First-principles data

According to r2SCAN+rVV10, GaMe2(OiPr) adsorbed on hydroxylated α-Al2O3(0001), with 15.3 bridging OH per nm² (intact molecule, surface coverage 0.73 nm^-2) has a shortest adsorbate–surface Ga–O distance of 2.04 Å, a length of the shortest O-H···O H-bond, measured from the surface H atom to the acceptor of 1.56 Å, a maximum change in Ga–O bond length upon adsorption of 0.098 Å and a maximum change in Ga–C bond length upon adsorption of 0.028 Å.